Computed values

Zn6Ba2Ge3 (P-62m, #189) was studied in r2SCAN meta-GGA, where its DOS at the Fermi level equals 0.23 per eV per atom.
Within r2SCAN meta-GGA, AuMg2Ba (Cmcm, #63) is found to have a DOS at the Fermi level of 0.57 per eV per atom.
RhNb6Ta5 (Cmmm, #65) was studied in r2SCAN meta-GGA, where its DOS at the Fermi level equals 1.01 per eV per atom.
Within r2SCAN meta-GGA, Ga2Sc5 (Ibam, #72) is found to have a DOS at the Fermi level of 0.94 per eV per atom.
Within r2SCAN meta-GGA, La4CoSb (P21/m) is found to have a DOS at the Fermi level of 0.66 per eV per atom.
Within r2SCAN meta-GGA, Sn4Rh6La (P-6m2, #187) is found to have a DOS at the Fermi level of 0.38 per eV per atom.
GaAg2Mg8 (Immm, #71) was studied in r2SCAN meta-GGA, where its DOS at the Fermi level equals 0.28 per eV per atom.
Sn3AuCa3 (C2/m, #12) was studied in r2SCAN meta-GGA, where its DOS at the Fermi level equals 0.24 per eV per atom.
AuY3 (Pnma, #62) was studied in r2SCAN meta-GGA, where its DOS at the Fermi level equals 0.95 per eV per atom.
Within r2SCAN meta-GGA, Zr2S (Pnma, #62) is found to have a DOS at the Fermi level of 0.59 per eV per atom.
Within r2SCAN meta-GGA, GaZnYLa (F-43m, #216) is found to have a DOS at the Fermi level of 0.74 per eV per atom.
Within r2SCAN meta-GGA, Be5Rh6As (Cmmm, #65) is found to have a DOS at the Fermi level of 0.22 per eV per atom.
Within r2SCAN meta-GGA, In2Pd2Rh4C (P4/mmm, #123) is found to have a DOS at the Fermi level of 0.79 per eV per atom.
Within r2SCAN meta-GGA, CaAu2 (P63/mmc) is found to have a DOS at the Fermi level of 0.32 per eV per atom.
Within r2SCAN+rVV10, Bi3Eu5 (P63/mcm, #193) is found to have a DOS at the Fermi level of 0.28 per eV per atom.
Al2ZnBa2 (Immm, #71) was studied in r2SCAN meta-GGA, where its DOS at the Fermi level equals 0.58 per eV per atom.